DFT results

1. HfCp2Cl2 adsorbed on Ru(0001), with a quarter layer of O in hcp hollows (2×2), coverage 0.99 per nm², intact: r²SCAN+rVV10 Q_Bader(adsorbate), net 0.16 e, ΔΦ -1.44 eV
2. CH3CHO on Ni/Si-terminated NiSi(111): detailed balance with unit sticking on rev-vdW-DF2 (remark: this method missed its lab check on binding energies) log10 k_des (s⁻¹) at 200 °C -2.6, log10 k_des (s⁻¹) at 300 °C 1.0, log10 k_des (s⁻¹) at 400 °C 3.5
3. oxygen vacancy in amorphous indium–gallium oxide (In:Ga atomic ratio 3:1), Δμ = 0 relative to ½O2, EF = CBM, sample 3 with 180 atoms: HSE06 (relaxed in HSE06) (remark: a learned potential made the glass; not checked against measurements) formation energy at the most stable site in charge state +2 1.72 eV, formation energy at the most stable site in charge state 0 2.46 eV
4. the reaction AlH3Cl* + TiCl3* → TiHCl3* + AlH2Cl* on Al-terminated γ-TiAl(110): RPBE//rev-vdW-DF2 (remark: a bond is so stretched that an adsorbate may be little more than its pieces; may include the slab's own magnetism) Ea relative to separately adsorbed reactants 0.23 eV
5. Al,Sc-codoped polar orthorhombic (Pca2_1) ZrO2 with Al on 3.12% and Sc on 3.12% of the cation sites and compensating vacancies on 1.56% of the O sites, stress-free, single Zr30AlScO63 special quasirandom structure, collective polarization reversal through the nonpolar tetragonal intermediate: r²SCAN+rVV10 transition-state cell volume normalized per cation site 33.83 Å3, calculated band gap Eg (at the transition state) 4.0 eV
6. gas-phase dissociation PhCHO⁻ → C7H5O (SMILES O=[C]c1ccccc1) + H⁻, parent molecule: benzaldehyde: ωB97M-V//ωB97X-D3(BJ) (remark: not checked against measurements) dissociation energy (T = 0 K) 3.44 eV
7. gas-phase reaction e + C2F5Br → CF2BrCF2 + F⁺ + 2e, parent molecule: bromopentafluoroethane: r²SCAN-D4//ωB97X-D3(BJ) 0 K thermochemical limit for the reaction 22.61 eV
8. Nb(110) with a terrace Br density of 0.8 per nm², etch step *NbBr3 + *Br → NbBr4(g) (the Nb is an adatom, and takes Br from the terrace), 1.23 nm² surface cell: r²SCAN+rVV10 (remark: not checked against measurements; the open-shell product is less sure; the saddle may be that of another motion) overall barrier including desorption (largest rise from any state to a later one) 6.93 eV
9. BHOC(CF3)(CHC(CF3)(O))(a) → BOC(CF3)(CHC(CF3)(O))(a) + H(a) on rhodium(111): r²SCAN+rVV10//rev-vdW-DF2 (remark: the same calculation in rev-vdW-DF2 missed its lab check; the slab's lower magnetic state isn't used) Ea from the adsorbed reactant 0.03 eV
10. ZnTe (F-43m), W substituting for Zn (WZn): r²SCAN+rVV10 with HSE06 band edges (remark: spin-orbit coupling matters here, and is left out; less sure for a partly filled d or f shell; a charge may not be stable) E(-1/-2) - E_VBM 2.30 eV, E_CBM - E(-1/-2) 0.03 eV
11. Sb in place of one Cu atom 2.5 Å below the Cu(110) surface: RPBE on rescaled rev-vdW-DF2 geometries (remark: the same calculation in rev-vdW-DF2 missed its lab check on pure metals) Sb-on-Cu defect formation energy E_f (chemical potentials: gas-phase SbH3 − 3/2 H2 for Sb, elemental solid for Cu) -0.33 eV, energy change on moving the impurity to this site from an equivalent site 3.7 Å below the surface 0.06 eV
12. gaseous SiF3(dmp), name: (3-dimethylaminopropyl)trifluorosilane: ωB97M-V without VV10//ωB97X-D3(BJ) (remark: not checked against measurements) mean electronic polarisability at zero frequency 13.5 Å3
13. amorphous indium gallium zinc oxide with an atomic ratio of In:Ga:Zn = 1:3:6, Ga atom (with a share of the trapped electrons; neighbours O at 1.83, 1.83 and 1.93 Å; nearest metal Zn at 2.64 Å; 1.58 Å from the defect) at an O vacancy (charge 0; the missing O was bonded to 1 Ga and 3 Zn; nearest metals Ga at 1.6 Å, Zn at 1.6 Å, Zn at 1.9 Å, Zn at 2.5 Å and Zn at 3.3 Å): LAK ΔSCF on r²SCAN geometries (remark: not checked against measurements; a learned potential made the glass) XPS chemical shift ΔEb of the Ga 2p level relative to its mean in the defect-free film -0.38 eV
14. gas-phase reaction Co(CO)3 → Co(CO)2 + CO: a collision-limit estimate on r²SCAN-D4//PBE0-D3(BJ) (remark: not checked against measurements) upper limit of log10 k∞ (k∞ in s⁻¹) at 200 °C -1.2, upper limit of log10 k∞ (k∞ in s⁻¹) at 300 °C 2.0, upper limit of log10 k∞ (k∞ in s⁻¹) at 400 °C 4.3
15. β-Si3N4(0001) with NH2 and NH coverages of 6.0 and 6.0 nm⁻², loss peak (mostly the scissor of NH2 bonded to Si) in the infrared difference spectrum (after less before, reacting groups only, field normal to the surface, 20 cm-1 line width) of the step N-H* + MoF6 → N-MoF5* + HF, cell area 1.5 nm²: r²SCAN+rVV10 (remark: not checked against measurements; the product may have lower forms) lost infrared intensity, normalised to one cell and quoted for a single line of matching height 180 km/mol
16. gaseous Nb(O)H⁺, cation of: hydridooxoniobium: ωB97M-V//ωB97X-D3(BJ) spin degeneracy of the electronic ground state 2
17. clean α-Al2O3(0001), C atom (bonded to 3 C and Pt) of intact adsorbed Pt(MeCp)Me3, coverage = 0.73/nm2: r²SCAN ΔSCF on r²SCAN+rVV10 geometries (remark: its lab check passed, but had no case like this) C 1s XPS peak position on a binding-energy scale zeroed at the adsorbate-free surface's vacuum level and calibrated with one measured line 290.61 eV
18. Sc(acac) adsorbed on Al/Sc-terminated Al3Sc(111), acac: acetylacetonate: optB88-vdW//rev-vdW-DF2 (remark: the same calculation in rev-vdW-DF2 missed its lab check) E_f (vs. Sc(s), CH4(g), H2O(g), H2(g)) 1.75 eV
19. interstitial H in amorphous In-Ga-Zn oxide (In:Ga:Zn = 2:2:1), mean over 4 sites with 1 In + 1 Ga around the site, Fermi level at the conduction band minimum, against ½H2: HSE06 (remark: a learned potential made the glass; not checked against measurements) formation energy E_f of the -1 charge state (-1 state restricted to the hydride) 1.48 eV
20. rupture of the Al–O linkage of Al(OH)2(H2O)–OSi(OH)3 (a molecular model of aluminum silicate) on reaction with HCl in water, extra explicit H2O: 3, etchant: 1 mol/L, preassociated, pathway: metal binds incoming ligand first: r²SCAN-D4/SMD//B3LYP-D4 (remark: this method missed its lab check; the change with temperature is unreliable; the metal has fewer neighbors than in many solids, so may react far more easily than its film; the metal may hold too few waters; ωB97M-V's barriers on metals are below measured ones; forms with a further bridge, which can be much lower, were left out) log10 of the Eyring rate constant per bond (s⁻¹) at 80 °C and 1 M preassociated etchant 5.9
21. removal of OH from gaseous AlF(OH)2 to leave AlF(OH): B2GP-PLYP-D3(BJ)//ωB97X-D3(BJ) (remark: not checked against measurements) energy required to break the bond at T = 0 K 5.46 eV
22. amorphous indium gallium zinc oxide with an atomic ratio of In:Ga:Zn = 10:1:1, In atom (bonded to 4 O; to 5 O without the defect; 2.54 Å from the defect) at an O vacancy (charge +2; the missing O was bonded to 4 In; nearest metals In at 2.1 Å, In at 2.4 Å, In at 2.6 Å, In at 2.6 Å and Zn at 3.4 Å): HSE06 on r²SCAN geometries (remark: such values missed their lab check, which had only other elements; a learned potential made the glass) QCC C_Q for In-115 -297 MHz
23. the gas-phase ion-pair formation e⁻ + RhF2Cl → RhFCl⁺ + F⁻ + e⁻: ωB97M-V//ωB97X-D3(BJ) (remark: not checked against measurements; a ground state's spin is unsure) 0 K thermochemical limit for the reaction 10.00 eV
24. Si–O bond cleavage in Si(OH)3-OSiH3 (a cluster model of SiO2) by H3PO4 in aqueous solution, explicit solvation by 3 further H2O, 1 mol dm⁻³ etchant, by an associative mechanism: ωB97M-V/SMD//B3LYP-D4 (remark: this method missed its lab check; in ωB97M-V/SMD it lies below a neighboring minimum, so is no barrier from that side) Gibbs free energy of the second transition state (H transfer) relative to the separated reactants at 25 °C 68.1 kJ mol⁻¹, ΔG‡ for Si-O bond cleavage via TS3 measured from the separated reactants at 25 °C 67.6 kJ mol⁻¹